DFT results

When rhombohedral S4SbTl2Y (space group R-3m, no. 166) is calculated with hybrid DFT (HSE06), the theoretical bandgap is 0.99 eV.